| crystal | symmetry | functional | absorption of a small sphere in water (400 to 700 nm) [μm²/μm³] | absorption of a small sphere in water (700 to 1350 nm) [μm²/μm³] |
|---|---|---|---|---|
| LaRh2P | Cmcm | r2SCAN | 13 | 5.1 |